Simulation summary

pristine m-WO3(001), ordered monolayer of the amine C4H11N (R-NH2 → RNH2*, R = butyl); optB88-vdW on rev-vdW-DF2 geometries (remark: this kind of calculation missed its lab check); coverage Γ with the lowest energy per adsorbed molecule (1.84 or 3.69): 3.69 molecules/nm²
Cu(111) (clean surface), ordered monolayer of the phosphonic acid C6H2F5O3P (R-PO(OH)2 → RPO3H* + ½ H2, R = pentafluorophenyl); BEEF-vdW on rev-vdW-DF2 geometries (remark: this kind of calculation missed its lab check); grafting density σ with minimum energy per molecule (σ = 2.6, 3.04 or 3.64): 3.04 molecules/nm²
unmodified Cu2O (111) surface, ordered monolayer of the thiol C6HF5S (R-SH → RS* + H*, R = pentafluorophenyl, H* on a surface anion); rev-vdW-DF2 (remark: this kind of calculation missed its lab check; a non-stoichiometric surface may be more stable; at one density or more, the molecules pull a cation off the surface, and may etch it; at one density or more, includes a rearrangement of the surface); coverage Γ with the lowest energy per adsorbed molecule (2.15 or 3.23): 2.15 molecules/nm²
pristine m-HfO2(-111), ordered monolayer of the thiol C12H10S (R-SH → RS* + H*, R = biphenyl-4-yl, H* on a surface anion); r2SCAN+rVV10 on rev-vdW-DF2 geometries (remark: this kind of calculation missed its lab check; at one density or more, protons moved, so the layer isn't quite the equation's product); coverage Γ with the lowest energy per adsorbed molecule (2.29 or 4.58): 2.29 molecules/nm²
bare α-Al2O3(0001), ordered monolayer of the thiol C11H24OS (R-SH → RS* + H*, R = 11-hydroxyundecyl, H* on a surface anion); optB88-vdW on rev-vdW-DF2 geometries (remark: this kind of calculation missed its lab check); grafting density σ with minimum energy per molecule (σ = 2.56, 3.41 or 5.11): 5.11 molecules/nm²
Ag(111) (clean surface), ordered monolayer of the carboxylic acid C13H26O2 (R-COOH → RCOO* + ½ H2, R = dodecyl); BEEF-vdW on rev-vdW-DF2 geometries (remark: this kind of calculation missed its lab check); grafting density σ with minimum energy per molecule (σ = 3.97, 4.63 or 5.56): 3.97 molecules/nm²
bare TiN(100), ordered monolayer of the phosphonic acid C4H11O3P (R-PO(OH)2 → RPO3H* + ½ H2, R = butyl); optB88-vdW on rev-vdW-DF2 geometries (remark: this kind of calculation missed its lab check); grafting density σ with minimum energy per molecule (σ = 3.2, 3.74 or 4.48): 4.48 molecules/nm²
4H-SiC(0001), with one OH on each top Si atom, ordered monolayer of the silanetriol C18H40O3Si (O-H* + R-Si(OH)3 → O-Si(OH)2R* + H2O, R = octadecyl); r2SCAN+rVV10 on rev-vdW-DF2 geometries (remark: this kind of calculation missed its lab check; on the hexagonally stacked one of this polytype's two terraces; the silanes aren't cross-linked; at one density or more, a proton has passed between the heads, so the equation gives their average form); grafting density σ with minimum energy per molecule (σ = 3.49, 4.07 or 4.88): 4.07 molecules/nm²
Mo(110) (clean surface), ordered monolayer of the phosphonic acid C6H7O3P (R-PO(OH)2 → RPO3* + H2, R = phenyl); rev-vdW-DF2 (remark: this kind of calculation missed its lab check); grafting density σ with minimum energy per molecule (σ = 3.58, 4.09 or 4.77): 3.58 molecules/nm²
Pt(111) (clean surface), ordered monolayer of the thiol C12H26S (R-SH → RS* + ½ H2, R = dodecyl); r2SCAN+rVV10 on rev-vdW-DF2 geometries (remark: this kind of calculation missed its lab check); grafting density σ with minimum energy per molecule (σ = 3.75, 4.28 or 5): 3.75 molecules/nm²
Si(111):H (1 H per topmost Si), ordered monolayer of the alkene C8H8 (Si-H* + R-CH=CH2 → Si-CH2CH2R*, R = phenyl); optB88-vdW on rev-vdW-DF2 geometries (remark: this kind of calculation missed its lab check); grafting density σ with minimum energy per molecule (σ = 3.13, 3.91 or 5.21): 3.91 molecules/nm²
pristine m-ZrO2(-111), ordered monolayer of the phosphonic acid C11H25O3P (R-PO(OH)2 → RPO3H* + H*, R = undecyl, H* on a surface anion); rev-vdW-DF2 (remark: this kind of calculation missed its lab check; at one density or more, a proton has passed between the heads, so the equation gives their average form; at one density or more, protons moved, so the layer isn't quite the equation's product); coverage Γ with the lowest energy per adsorbed molecule (2.25 or 4.51): 2.25 molecules/nm²
Co(0001) (clean surface), ordered monolayer of the thiol C8H18S (R-SH → RS* + ½ H2, R = octyl); rev-vdW-DF2 (remark: this kind of calculation missed its lab check); grafting density σ with minimum energy per molecule (σ = 3.81, 4.76 or 5.44): 5.44 molecules/nm²
silanol-terminated (101) alpha-cristobalite SiO2 with 4.9 Q³ Si-OH sites per nm², ordered monolayer of the silanetriol C11H26O4Si (O-H* + R-Si(OH)3 → O-Si(OH)2R* + H2O, R = 11-hydroxyundecyl); rev-vdW-DF2 (remark: this kind of calculation missed its lab check; the silanes aren't cross-linked); coverage Γ with the lowest energy per adsorbed molecule (2.45 or 4.9): 4.90 molecules/nm²
β-Si3N4(0001) terminated with 6.0 OH nm⁻² and 6.0 NH nm⁻², ordered monolayer of the silanetriol C11H26O3Si (O-H* + R-Si(OH)3 → O-Si(OH)2R* + H2O, R = undecyl); optB88-vdW on rev-vdW-DF2 geometries (remark: this kind of calculation missed its lab check; the silanes aren't cross-linked); coverage Γ with the lowest energy per adsorbed molecule (2 or 4): 2.00 molecules/nm²
Au(111) (clean surface), ordered monolayer of the thiol C6HF5S (R-SH → RS* + ½ H2, R = pentafluorophenyl); rev-vdW-DF2 (remark: this kind of calculation missed its lab check; without the metal adatoms that real thiolates bind; without the herringbone reconstruction); grafting density σ with minimum energy per molecule (σ = 2.75, 3.43 or 3.92): 3.43 molecules/nm²
bare W(110), ordered monolayer of the thiol C12H23F3S (R-SH → RS* + ½ H2, R = 12,12,12-trifluorododecyl); rev-vdW-DF2 (remark: this kind of calculation missed its lab check); grafting density σ with minimum energy per molecule (σ = 3.54, 4.04 or 4.72): 3.54 molecules/nm²
pristine anatase TiO2(101), ordered monolayer of the thiol C6H6S (R-SH → RS* + H*, R = phenyl, H* on a surface anion); BEEF-vdW on rev-vdW-DF2 geometries (remark: this kind of calculation missed its lab check; at one density or more, protons moved, so the layer isn't quite the equation's product); grafting density σ with minimum energy per molecule (σ = 2.58, 3.45 or 5.17): 2.58 molecules/nm²
bare Ru(0001), ordered monolayer of the sulfonic acid C18H38O3S (R-SO3H → RSO3* + ½ H2, R = octadecyl); optB88-vdW on rev-vdW-DF2 geometries (remark: this kind of calculation missed its lab check); grafting density σ with minimum energy per molecule (σ = 3.17, 3.97 or 4.54): 4.54 molecules/nm²